Calculated properties

compound	case	method	remark	transition-state energy (relative to the separated reactants) [eV]	reverse barrier (from an intermediate) [eV]
hydroxylated bixbyite In2O3(111), with 3.4 bridging OH per nm²	reaction O-InMe2* + O3 → O-InMe(OOOMe)* (oxidant's insertion; following O-H* + InMe3 → O-InMe2* + CH4; the grafted In is bonded to one O and one OH of the surface), 1.78 nm² cell	ωB97M-V//r²SCAN+rVV10	not checked against measurements; a barrierless path may exist; one determinant describes ozone poorly; the saddle may be that of another motion	-0.61	2.67